According to r2SCAN+rVV10, the band of the Si-O stretch of O bonded to Hf and Si (mixed with the Hf-O stretch of O bonded to Hf and Si; one mode per cell) at the reacting site after the step O-Hf(C5H5)2Cl* + H2O → O-Hf(C5H5)2(OH)* + HCl (earlier: HfCp2Cl2 binds at O-H and loses Cl as HCl) on α-cristobalite SiO<sub>2</sub>(101) slab bearing 4.9 single silanols (≡Si-OH) per square nanometer of surface (simulation cell of 1.6 nm²) (remark: such values missed their lab check in r2SCAN+rVV10; the product may have lower forms) has a harmonic frequency of 1073 cm^-1 and a vibrational wavenumber in the harmonic approximation with hydrogen exchanged for deuterium of 1073 cm^-1.
According to PBEsol, the band of the In-O stretch of OH bonded to Ga and In (mixed with the Ga-O stretch of OH bonded to Ga and In; one mode per cell) at the reacting site before the step O-H* + O-AlMe2* → (O)2AlMe* + CH4 (earlier: AlMe3 monomer binds at O-H and loses Me as CH4) on amorphous InGaZnO<sub>4</sub> with 6.9 OH/nm² (simulation cell of 1.2 nm²) (remark: such values missed their lab check in r2SCAN+rVV10; one small patch, and a learned potential made the glass; less sure, as it couples to atoms that were held) has a harmonic frequency of 447 cm^-1.
At the rev-vdW-DF2 level, the band of the bend of SiH bonded to three Si (8 modes per cell) at the reacting site before the step Si-H* + Hf(OMe)4 → Si-Hf(OMe)3* + MeOH on Si(100)-(2×1):H with one H bonded to each Si of every dimer (simulation cell of 1.2 nm²) shows a mean harmonic wavenumber weighted by IR intensity of 594 cm^-1.
At the RPBE at r2SCAN's lattice level, Si on Ga's site next to interstitial F in wurtzite GaN [P63mc] (charge 0, Cs symmetry, local vibrational mode: the 3rd highest of 10 found about its light atoms) (remark: further local modes may be missing; may lie within the host's longitudinal optical band) shows a harmonic vibrational frequency of 768 cm^-1.
At the PBEsol level, the band of the rock of CH2 bonded to C and three Ru (one mode per cell) at the reacting site before the step Et* → CH2=CH2* + H* (earlier: Et is adsorbed alone) on uncovered (0001) face of ruthenium (simulation cell of 1.0 nm²) (remark: such values missed their lab check in r2SCAN+rVV10) shows a harmonic frequency of 586 cm^-1.
At the HSE06 at r2SCAN's lattice level, the aluminum-carbon pair (Al<sub>Si</sub>–C<sub>i</sub>) in 4H-silicon carbide [P6<sub>3</sub>mc] (4H polytype, charge +3, Cs symmetry, local vibrational mode: the highest of 7 found about its light atoms, an asymmetric C-C-C stretch) (remark: further local modes may be missing) shows a harmonic vibrational frequency of 1740 cm^-1.
At the PBEsol level, the band of the C-H stretch of CH3 bonded to N (one mode per cell) at the reacting site before the step N-Hf(NH2)(NEtMe)2* + NH3 → N-Hf(NH2)2(NEtMe)* + HNEtMe (earlier: Hf(NEtMe)4 binds at N-H and loses NEtMe as HNEtMe, then NH3 replaces the grafted group's NEtMe with NH2, releasing HNEtMe) on β-Si3N4(0001) with 6.0 NH2 and 6.0 NH per nm² (1.5 nm² cell) (remark: such values missed their lab check in r2SCAN+rVV10) shows a harmonic frequency of 3006 cm^-1.
According to PBEsol, the band of the bend of OH bonded to two Hf (the 2nd highest in wavenumber of 3 such; 4 modes per cell) on hydroxylated m-HfO<sub>2</sub>(001) surface at a bridging OH coverage of 7.6 nm⁻² (simulation cell of 1.1 nm²) (remark: such values missed their lab check in r2SCAN+rVV10) has a mean harmonic wavenumber weighted by IR intensity of 708 cm^-1.
According to PBEsol, the band of the less bonded S-H stretch of hydrogen-bonded SH2 bonded to Zn (the higher in wavenumber of 2 such; one mode per cell) at the reacting site after the step S-H* + SiMe3(NMe2) → S-SiMe3* + HNMe2 on zinc-blende ZnS(110), with one H2S for each top Zn, a third of them split into SH and H (1.2 nm² cell) (remark: the product may have lower forms) has a harmonic frequency of 2369 cm^-1.
At the PBEsol level, the band of the bend of GeH bonded to three Ge (2 modes per cell) beside the reacting site before the step PH3(g) → PH2* + H* (at two bonded surface atoms (bare Ge and bare Ge)) on otherwise hydrogen-terminated Ge(110) surface (simulation cell of 1.4 nm²) shows a mean harmonic wavenumber weighted by IR intensity of 546 cm^-1.
According to rev-vdW-DF2, the band of the antisymmetric N-C stretch of CH3 bonded to N (mixed with the rock of CH3 bonded to N; the higher in wavenumber of 2 such; one mode per cell) at the reacting site before the step SiMe3* → SiMe2* + Me* (earlier: SiMe3(NMe2) dissociates at its bond to NMe2) on uncovered (111) face of iridium (simulation cell of 1.0 nm²) (remark: such values missed their lab check in r2SCAN+rVV10) has a harmonic frequency of 1104 cm^-1.